## NaBiHf2O6 (R3), neutral H interstitial, 40-atom cell
HLE17 results
net spin moment of the cell: 1 μB
largest spin moment on one atom: 0.451 μB

## RuCoCu₂ (P4/mmm, tetragonal), Ag(Ru) center, 1 in 9
vdW-DF-cx results
remark: doubtful
net spin moment of the cell: 18.26 μB

## Mn₂CoAl (F4̄3m, cubic), Au(Co) center, 1 in 8
TM results
remark: doubtful: the moment doesn't fit the electron count, so bands are partly filled on this k-mesh
net spin moment of the cell: 63.25 μB
largest spin moment on one atom: 3.529 μB

## Cs₂SrMgBi₂ (P4̄m2, tetragonal), Biᵢ[0] center, 24-atom cell
GGA-PBEsol results
net spin moment of the cell: 1 μB
largest spin moment on one atom: 0.161 μB

## Ba₄Zr₃O₁₀ (I4/mmm, tetragonal), Cs(Ba) center (9-fold site), 1 in 8
mTASK results
net spin moment of the cell: 1.008 μB
largest spin moment on one atom: 0.371 μB

## VPd₃Te₈ (C2/m, monoclinic), P(Te) center (site 1 of 3), 1 in 24
HISS results
remark: not the ground state
net spin moment of the cell: 7.481 μB
largest spin moment on one atom: 2.568 μB

## Ge₈S₃Se₃Te₂ (Cm, monoclinic), Al(Ge) center (site 2 of 6), 1 in 16
DFT-LDA results
net spin moment of the cell: 0.974 μB
largest spin moment on one atom: 0.444 μB

## silicon(IV) oxide (SiO₂) (P6₃22, hexagonal), Na(Si) center, 1 in 12
HSEsol results
net spin moment of the cell: 3 μB
largest spin moment on one atom: 0.736 μB